First-principles data

SiI3N(CH3)2 adsorbed on the Si-terminated TaSi2(10-12) surface
functional: detailed balance with unit sticking on optB88-vdW//rev-vdW-DF2
remark: the same calculation in rev-vdW-DF2 missed its lab check on binding energies
log10 of the desorption rate constant in s⁻¹ (200 °C): 8.8
log10 of the desorption rate constant in s⁻¹ (300 °C): 10.5
log10 of the desorption rate constant in s⁻¹ (400 °C): 11.6

V (space group Im-3m), slip by [001] on (100)
functional: LDA on r²SCAN geometries
remark: not checked against measurements
unstable stacking fault energy (relaxed only along the normal): 2166 mJ/m²

AuAl2 (space group Fm-3m), F trapped at a vacancy of Au, F next to 2 Al
functional: PBEsol on rescaled r²SCAN geometries
remark: not checked against measurements
binding energy of interstitial F to the vacancy (positive if they attract, without zero-point energy): 1.78 eV
binding energy of interstitial F to the vacancy (positive if they attract, with zero-point energy from r2SCAN): 1.79 eV

gas-phase dissociation thiophene⁺ → C4H3S⁺ (SMILES [c]1ccsc1) + H
functional: ωB97M-V//ωB97X-D3(BJ)
remark: not checked against measurements; a ground state's spin is unsure
dissociation energy at 0 K: 4.81 eV

Ni2Ga3 (space group No. 164)
functional: RPBE + Boltzmann transport
remark: the same calculation in r2SCAN missed its lab check
phonon-limited resistivity at 673 K (along a): 18.5 μΩ cm
phonon-limited resistivity at 673 K (along c): 27.8 μΩ cm
phonon-limited resistivity at 673 K (averaged over directions): 20.8 μΩ cm

fluorinated α-Al2O3(0001), with 10.2 F per nm², ligand transfer F* + TiCl4 → Cl* + TiFCl3, which hands Cl to a top Al atom (originally bonded to 2 O and 2 F), 1.37 nm² cell
functional: ωB97M-V//r²SCAN+rVV10
remark: r2SCAN+rVV10 missed its lab check on barriers; a higher saddle may lie on the way; a lower path may exist; the starting site has a lower form
activation barrier (from the adsorbed state): 0.02 eV
transition-state energy (relative to the separated reactants): -0.83 eV
reverse barrier (from the adsorbed products): 0.20 eV
overall barrier (largest rise from any state to a later one, desorption included): 0.96 eV

a-In–Ga–Zn–O with cation ratio In:Ga:Zn = 1:3:2, In atom (with a share of the trapped electrons; neighbours O at 2.12, 2.15 and 2.23 Å; nearest metal Ga at 2.67 Å; 1.44 Å from the defect) at an O vacancy (charge 0; the missing O was bonded to 2 In, 1 Ga and 1 Zn; nearest metals In at 1.4 Å, Ga at 1.6 Å, In at 2.5 Å, Zn at 2.6 Å and Ga at 3.7 Å)
functional: r2SCAN meta-GGA
remark: a learned potential made the glass
gain of s electrons in the atom's sphere (relative to the same atom without the defect): 0.16

Si, substitutional niobium (Nb_Si)
functional: r2SCAN meta-GGA
remark: the spin is unsure
unpaired electrons (charge +1): 0.0
unpaired electrons (charge 0): 1
unpaired electrons (charge -1): 2
local moment on the Nb atom (charge 0, in its PAW sphere): 0.69 μB
local moment on the Nb atom (charge -1, in its PAW sphere): 1.14 μB

a-In–Ga–Zn–O with cation ratio In:Ga:Zn = 5:1:3, O atom (bonded to 1 In, 1 Ga and 2 Zn; 2.50 Å from the defect) at an O vacancy holding one H (charge +1; as H on metal; the missing O was bonded to 2 In, 1 Ga and 1 Zn; nearest metals In at 2.0 Å, In at 2.2 Å, Zn at 2.5 Å, Ga at 2.8 Å and Zn at 3.6 Å)
functional: r2SCAN meta-GGA
remark: not checked against measurements; a learned potential made the glass; the structure isn't a minimum in HSE06; without the cell's charged background, about 0.2 eV higher per unit of positive charge; with the core hole its sign may differ
initial-state O 1s binding-energy shift (relative to its element's mean in the defect-free film): 0.68 eV
initial-state O 1s binding-energy shift (relative to the same atom without the defect): 0.40 eV

HfF4(100), ligand transfer F* + TiCl4 → Cl* + TiFCl3, which hands Cl to a top Hf atom (originally bonded to 6 F), surface area of 1.52 nm² per cell
functional: rev-vdW-DF2//r²SCAN+rVV10
remark: r2SCAN+rVV10 missed its lab check on barriers; a higher saddle may lie on the way; a lower path may exist; the saddle may be that of another motion
activation barrier (from the adsorbed state): 0.35 eV
transition-state energy (relative to the separated reactants): -0.25 eV
reverse barrier (from the adsorbed products): 0.06 eV
overall barrier (largest rise from any state to a later one, desorption included): 0.64 eV

InGaZnO4 in the amorphous phase, O atom (bonded to 2 In and 2 Ga; 3.82 Å from the defect) at interstitial H (charge +1; as a hydroxyl; nearest metals Zn at 2.2 Å, Zn at 2.4 Å, In at 2.5 Å, Ga at 2.7 Å and Ga at 2.8 Å)
functional: r2SCAN meta-GGA
remark: not checked against measurements; a learned potential made the glass; without the cell's charged background, about 0.2 eV higher per unit of positive charge; with the core hole its sign may differ
initial-state O 1s binding-energy shift (relative to its element's mean in the defect-free film): 0.29 eV
initial-state O 1s binding-energy shift (relative to the same atom without the defect): 0.14 eV

bare Cu(111) vs. methylated amorphous SiO2 standing in for SiOCH, σ(Si-CH3) = 2.8 nm⁻², σ(OH) = 1.4 nm⁻², initial uptake of bis(cyclopentadienyl)ruthenium after the inhibitor acetic acid (100 Pa; a layer with a one-molecule gap in each cell wherever it stays, which leaves SiOCH with none), 10 Pa precursor partial pressure
functional: transition-state theory on r²SCAN+rVV10 (no better than guessing on published processes)
remark: this method missed its lab check on sticking probabilities; first steps on ideal surfaces, not a film's selectivity; one patch of a glass that a learned potential made; the slab may have a lower form; this approach missed its lab check on selectivity; uptake on Cu(111) is rough; uptake on SiOCH may be too low
log10 of the uptake rate on Cu(111) over that on SiOCH (150 °C): 0.1
log10 of the uptake rate on Cu(111) over that on SiOCH (250 °C): -0.7
log10 of the uptake rate on Cu(111) over that on SiOCH (350 °C): -1.2